Simulation summary

Calculations on YTi2Si2 [P-3m1, trigonal] with DFT (PBE) yield a magnetization M of 0.32 μB/atom.
Calculations on bcc Fe [Im-3m] with DFT (PBEsol) yield a magnetization M of 2.14 μB/atom. Experiment gives Fe (Im-3m) a saturation moment per atom of 2.219 μB (bcc).
Calculations on a TiCo2Mn(1 1 0) slab [Fm-3m, cubic] (film thickness 6.0 Å) with DFT (r2SCAN) (remark: doubtful) yield a magnetization M of 1.16 μB/atom.
Calculations on a CoRu(1 1 0) slab [P4/mmm, tetragonal] (film thickness 7.2 Å) with r2SCAN+rVV10 (remark: doubtful) yield a magnetization M of 1.30 μB/atom.
With MS2, we obtain for an orthorhombic MnP(0 0 1) slab (film thickness 5.8 Å) a magnetization M of 1.16 μB/atom.
Calculations on a Mo4GaSe8(0 0 1) slab [F-43m, cubic] (film thickness 5.1 Å) with DFT (PBEsol) yield a magnetization M of 0.06 μB/atom.
With DFT (PBE), we obtain for a Cu2MnSn(1 0 0) slab [Ama2, orthorhombic] (film thickness 6.4 Å) (remark: not the ground state) a magnetization M of 0.93 μB/atom.
With DFT (PBE), we obtain for the (100) surface of MnVO4 [Cmmm] (6.4 Å film) a magnetization M of 0.67 μB/atom.